Simulation summary

[r²SCAN + SOC] monoclinic HgO7P2Pd [C2/c] (remark: The undoped crystal's own electrons and holes change the coefficient by 10 μV/K or more up to 10¹⁸ per cm³ at 900 K, and the second set's often at heavier doping and lower temperature too. Those values hang on the gap, and on giving electrons and holes the same relaxation time. r2SCAN usually makes a gap too narrow. HSE06 gives these bands a gap of 3.38 eV; The holes are so heavy that they may hop rather than move in bands, which the calculation assumes): S_undoped(900 K) = -639 μV/K
[r²SCAN + SOC] orthorhombic BiMgPSr2 [Cmc2_1] (remark: The undoped crystal's own electrons and holes change the coefficient by 10 μV/K or more up to 10¹⁸ per cm³ at 900 K, and the second set's often at heavier doping and lower temperature too. Those values hang on the gap, and on giving electrons and holes the same relaxation time. r2SCAN usually makes a gap too narrow. HSE06 gives these bands a gap of 0.95 eV): S_undoped(600 K) = -23 μV/K, S_undoped(900 K) = -55 μV/K
[HSE06 + SOC] orthorhombic BaMgSi [Pnma]: S_undoped(300 K) = 202 μV/K, S_undoped(600 K) = 71 μV/K, S_undoped(900 K) = 30 μV/K
[r²SCAN + SOC] chalcopyrite InAlAs2 [I-42d]: intrinsic Seebeck coefficient along the a axis at 900 K = -490 μV/K, intrinsic c-axis thermopower at 900 K = -465 μV/K
[HSE06 + SOC] LaAsS [Pnma]: S_undoped(300 K) = -23 μV/K, S_undoped(600 K) = -27 μV/K, S_undoped(900 K) = -29 μV/K
[HSE06 + SOC] orthorhombic CuHfScSe4 [Imma]: intrinsic c-axis thermopower at room temperature = -123 μV/K, intrinsic c-axis thermopower at 600 K = -28 μV/K, intrinsic c-axis thermopower at 900 K = 14 μV/K
[r²SCAN + SOC] tetragonal AgCuGa2Se4 [I-4] (remark: The undoped crystal's own electrons and holes change the coefficient by 10 μV/K or more up to 10¹⁸ per cm³ at 600 K and up to 10¹⁹ at 900 K, and the second set's often at heavier doping and lower temperature too. Those values, of which some even have their sign reversed, hang on the gap, and on giving electrons and holes the same relaxation time. r2SCAN usually makes a gap too narrow. HSE06 gives these bands a gap of 1.28 eV): intrinsic Seebeck coefficient along the a axis at room temperature = -752 μV/K, intrinsic Seebeck coefficient along the a axis at 600 K = -373 μV/K, intrinsic Seebeck coefficient along the a axis at 900 K = -249 μV/K, intrinsic c-axis thermopower at room temperature = -610 μV/K, intrinsic c-axis thermopower at 600 K = -355 μV/K, intrinsic c-axis thermopower at 900 K = -244 μV/K
[r²SCAN + SOC] orthorhombic CaGe2Pt [Immm] (remark: The undoped crystal's own electrons and holes change the coefficient by 10 μV/K or more up to 10²¹ per cm³ at 300 K, up to 10²¹ at 600 K and up to 10²¹ at 900 K, and the second set's often at heavier doping and lower temperature too. Those values, of which some even have their sign reversed, hang on the overlap, and on giving electrons and holes the same relaxation time. HSE06 gives these bands no gap): intrinsic Seebeck coefficient along the a axis at room temperature = -2 μV/K, intrinsic Seebeck coefficient along the a axis at 600 K = -3 μV/K, intrinsic Seebeck coefficient along the a axis at 900 K = -5 μV/K, thermoelectric power of the undoped crystal parallel to the b axis at room temperature = -10 μV/K, thermoelectric power of the undoped crystal parallel to the b axis at 600 K = -16 μV/K, thermoelectric power of the undoped crystal parallel to the b axis at 900 K = -16 μV/K